Task: estimate the r2SCAN result for an In2Y6C(111) slab [Fm-3m] (16.8 Å film).
Answer: calculated energy band gap 0.0 eV

Q: What does r2SCAN give for Cu2Ag2O3 [C222]?
A: The lattice parameter a is 8.312 Å, the lattice parameter b is 10.72 Å and the cell length c is 8.310 Å.

Q: What does LDA give for an IrTi2(100) slab [I4/mmm] (4.6 Å film)?
A: The density of states within about 0.2 eV of the Fermi energy is 1.418 states/eV per atom.

Q: What does MACE-MPA-0 (machine-learned potential) give for VZnMgO4 [Imma] (remark: doubtful: the cell and its end members may not have kept one structure)?
A: The mixing enthalpy with respect to Fd-3m Mg2VO4 and Fd-3m Zn2VO4 is -3.027 meV atom⁻¹.

Q: What does MACE-MPA-0+D3(BJ) (machine-learned potential) give for substitutional Fe on the Tc site in alpha-TcCl3 (1 in 6)?
A: The substitutional energy is 0.9 eV.

Q: What does HSE06 give for a neutral P-on-Ga antisite (site 2 of 2) in In3Ga3Al2P8 [P-4] (32-atom cell) (remark: doubtful)?
A: The calculated widest gap in the density of states around EF is 0.811 eV and the cell spin magnetic moment is 0.000 μ_B.

Q: What does r²SCAN+D3(BJ) give for Zr4O4Te3S [Cm]?
A: The density is 6.198 g/cc, the mean nearest-neighbour (NN) spacing is 2.357 Å, the lattice parameter a is 20.96 Å, the lattice parameter b is 3.609 Å, the cell length c is 6.258 Å and the β angle of the conventional unit cell is 107.2 degrees.

Task: estimate the optB86b-vdW result for Bi4Pd5Mg4 [R3m].
Answer: density of states within about 0.4 eV of the Fermi energy 0.356 states/eV per atom

Q: What does HSE06 give for a Ga2Cu2ScY(11-20) slab [P-3m1] (8.5 Å film)?
A: The electron work function is 4.1 eV.

Task: estimate the r²SCAN+rVV10 result for a NiPtSb4(110) slab [P2/m] (12.6 Å film).
Answer: surface energy per unit area 0.9 J/m^2

Q: What does LDA give for substitutional Zn on the Ga site in GaZr4Ge7 [C2] (1 in 4) (remark: doubtful: it includes the strain energy of another functional's geometry)?
A: The substitutional energy is 0.4 eV.

Q: What does MACE-MPA-0 (machine-learned potential) give for ZnCuBa2 [Amm2]?
A: The lowest optical-branch frequency at the BZ center (negative for an imaginary mode) is 56.91 cm-1.

Task: estimate the r2SCAN result for an In3PSb2(010) slab [Cm] (6.7 Å film).
Answer: electron affinity (EA) 4.4 eV

Q: What does r2SCAN give for Co4RuNi3Si3Ge [Pm]?
A: The volume is 11 Å³ per atom.

Task: estimate the HSE06 result for a SnCu2Ca2(010) slab [C2/c] (11.2 Å film) (remark: doubtful: it includes the strain energy of another functional's geometry).
Answer: surface energy per unit area 0.8 J/m^2

Task: estimate the PBEsol result for an Al5CuNi2(11-20) slab [R3m] (6.9 Å film).
Answer: density of states within about 0.2 eV of the Fermi energy 0.548 states/eV per atom